Q: What does r2SCAN50 give for CaMn3O6 [R3]?
A: The calculated band gap is 6.37 eV.

Task: estimate the LDA result for K3MgCoBiO6 [C2].
Answer: calculated band gap 0.00 eV

Task: estimate the HSE12s result for C15 Ni2Zr.
Answer: calculated band gap 0.00 eV

Q: What does PBEsol+DMFT give for MgVI4 [R-3m]?
A: The calculated band gap is 2.51 eV.

When unstrained TiO2 (brookite, Pbca) is measured, the band gap is 3.0 eV.
Q: What does HSE06 give for brookite TiO2 [Pbca] (-0.8% uniaxial strain along [001])?
A: The calculated band gap is 3.87 eV.

Q: What does WC give for Zr5Ru3 [P4/mmm] (-0.75% uniaxial strain along [110])?
A: The calculated band gap is 0.00 eV.

Task: estimate the HSE06 result for Li9NSe3 [Pm-3m].
Answer: calculated band gap 3.22 eV

Q: What does mTASK give for Hf4Si4TaW3 [I-42m, No. 121] ((001)-plane biaxial strain: -0.75%)?
A: The calculated band gap is 0.00 eV.

Task: estimate the HSE06 result for VFeF6 [R-3] (-2% biaxial strain in the (0001) plane) (remark: doubtful).
Answer: calculated band gap 2.52 eV

Task: estimate the HSE06 result for LaNiB2 [Amm2].
Answer: calculated band gap 0.00 eV

Task: estimate the HSE06 result for In4N3Sb [P3m1, No. 156] (using the In4N3As cell parameters).
Answer: calculated band gap 0.00 eV

Task: estimate the HSE06 result for CSiW2 [Pmc2_1, No. 26].
Answer: calculated band gap 0.00 eV

Task: estimate the r2SCAN result for HfSc2Te4 [Cmmm, No. 65].
Answer: calculated band gap 0.00 eV

As measured, unstrained BaSi2 (Pnma) has a band gap of 1.3 eV.
Task: estimate the M06-SX result for barium disilicide [P6/mmm, No. 191] ((11-20)-plane biaxial strain: -2%).
Answer: calculated band gap 0.00 eV

Q: What does HSE06 give for SeSnTe [P-3m1, No. 164] (using the TiSeTe cell parameters)?
A: The calculated band gap is 0.00 eV.

In experiments on unstrained NNbO2Sr (phase not stated), the band gap is 1.8 eV.
Q: What does PBEsol give for NNbO2Sr [P4mm, No. 99] (applied [100]–[001] shear of +4.5%)?
A: The calculated band gap is 1.17 eV.